Calculated properties

Compound, Case, Functional, Remark, Result
"silicon (100)-(2×1) whose dimers each hold one OH and one hydrogen, with all OH on the same side of the row", "etch step (*Si)2(*SiH)Si(OH) + HBr(g) → (*Si)2(*SiH)SiBr + H2O(g) (HBr replacing OH), 1.18 nm² supercell", HSE06-D3(BJ)//r²SCAN+rVV10, not checked against measurements, "adsorption energy before reaction (negative if bound) -0.51 eV; reaction energy (from the separated reactants to the separated products) -0.43 eV; reaction energy (from the separated reactants to the adsorbed products, before desorption) -0.77 eV; desorption energy of the gaseous product 0.34 eV"
OH-terminated α-cristobalite SiO₂(101) (4.9 single silanols/nm²), "etch step (*NH)(*O)2SiF + HF(g) → (*O)2SiF2···*NH2 (HF adding across the Si-N back bond; NH in place of one of the site's O neighbours), 1.63 nm² supercell", r²SCAN+rVV10, not checked against measurements, "adsorption energy before reaction (negative if bound) -0.50 eV; reaction energy (from the separated reactants to the product) -0.53 eV; reaction energy (from the separated reactants to the product, at the best site found) -0.62 eV"
dimerized Si₀.₅Ge₀.₅(100)-(2×1) with all dimer atoms singly capped by hydrogen, "etch step (*Ge)2(*GeH)Si(OH) + H2O(g) → (*Ge)2Si(OH)2 + *GeH2 (H2O breaking the Si-Ge dimer bond), reacting Si: initial d(Si-O) = 1.66 Å, d(Si-Ge) = 2.39, 2.39, 2.46 Å, 2.46 Å bond broken, 1.22 nm² supercell", r²SCAN+rVV10, not checked against measurements; one random arrangement of the alloy, "adsorption energy before reaction (negative if bound) -0.48 eV; reaction energy (from the separated reactants to the product) -1.00 eV; reaction energy (from the separated reactants to the product, at the best site found) -1.06 eV"
H-covered 4H-SiC(0001̄), "reaction AlCH3(g) + H* → AlH(CH3)* (insertion in a surface bond) at a surface C atom, 0.98 nm² supercell", ωB97M-V//r²SCAN+rVV10 with a CCSD(T) cluster correction, not checked against measurements, adsorption energy before reaction (negative if bound) -0.28 eV; reaction energy (from the separated reactants to the product) -1.71 eV
GaN(0001̄) with adsorbed H, "reaction Ga(CH3)3(g) + H* → Ga(CH3)2* + CH4(g) (exchange with a surface group; the molecule's C atom bonds to the surface group's H atom, and the rest of the molecule stays on the surface) at a surface N atom, H coverage of 3/4 monolayer, surface supercell of 1.05 nm²", RPBE//r²SCAN+rVV10, not checked against measurements, "adsorption energy before reaction (negative if bound) -0.43 eV; reaction energy (from the separated reactants to the separated products) -0.26 eV; reaction energy (from the separated reactants to the adsorbed products, before desorption) -0.14 eV; desorption energy of the gaseous product -0.12 eV"
unmodified α-Al₂O₃(0001) surface, "ligand transfer O* + BBr3 → O-BBr2* + Br*, which hands Br to a top Al atom (originally bonded to 3 O), 1.37 nm² supercell", RPBE//r²SCAN+rVV10, not checked against measurements, adsorption energy before reaction (negative if bound) -1.28 eV; reaction energy (from the separated reactants to the product) -2.29 eV
"mono-Cl-terminated Ge(111), one Cl per top-layer Ge", "etch step (*Ge)3GeCl + HCl(g) → (*Ge)2GeCl2 + *GeH (HCl breaking the Ge-Ge back bond), 1.25 nm² supercell", r²SCAN+rVV10, not checked against measurements, adsorption energy before reaction (negative if bound) -0.15 eV; reaction energy (from the separated reactants to the product) 1.14 eV
AlN(0001) with adsorbed H, "reaction GaCl3(g) + H* → GaCl2* + HCl(g) (exchange with a surface group; the molecule's Cl atom bonds to the surface group's H atom, and the rest of the molecule stays on the surface) at a surface Al atom, H coverage of 3/4 monolayer, surface supercell of 1.00 nm²", RPBE//r²SCAN+rVV10, not checked against measurements, adsorption energy before reaction (negative if bound) -1.04 eV